Computed values

r²SCAN predicts that FeCo7 (space group P-6m2) has a largest site-resolved magnetic moment of 2.87 Bohr magnetons, a saturation magnetic polarisation Js of 2.03 T, a spin polarization ratio at the Fermi energy (absolute value) of 71 % and an energy gain of the FM state over the most stable alternative spin configuration of 139 meV per magnetic atom.
r2SCAN+rVV10 gives TlGeTe (space group #166) a K0 of 29 GPa.
r²SCAN predicts that HfIr3B2 (space group #191) has a G of 142 GPa and a Young modulus of 367 GPa.
r2SCAN+U predicts that Cu4Fe2O5 (space group #7) has an E_form of -0.99 eV/atom.